We ran DFT (PBEsol) on Zn₂SO (space group Pm) and found that its electron effective mass is 0.15 m_e.
We ran DFT (PBEsol) on ordered Ba₀.₇₅Ca₀.₂₅Se (space group P4/mmm) (under uniaxial strain of -1.5% in the [110] direction) (remark: without LO-TO splitting) and found that its highest zone-center phonon is 187 cm-1.
We ran r2SCAN meta-GGA on ordered Sr₂LaAl₀.₅In₀.₅O (space group I4/mmm) (remark: without LO-TO splitting) and found that its highest zone-center phonon is 336 cm-1.
We ran DFT (PBEsol) on PtPd₂Si₂ (space group P4/mbm) and found that its density of states within about 0.2 eV of the Fermi level is 0.168 states/eV per atom, its shear modulus (Hill average) is 43.20 GPa, its Young's modulus (Hill average) is 120.9 GPa, its elastic constant C11 is 272.7 GPa, its elastic constant C12 is 167.4 GPa and its elastic constant C13 is 187.5 GPa.
We ran HSE06 hybrid DFT on BaPtAlIn (space group Cm) (remark: doubtful) and found that its density of states within about 0.4 eV of the Fermi level is 0.505 states/eV per atom.
When Cu2As (space group P4/nmm) is calculated with r2SCAN meta-GGA, the calculated band gap is 0.00 eV.
We ran r2SCAN meta-GGA on NbWAsP (space group Imm2) and found that its formation energy is -0.56 eV/atom.
We ran HSEsol on WPd₂ (space group Immm) (+2% isotropic strain within the (001) plane) and found that its calculated band gap is 0.00 eV.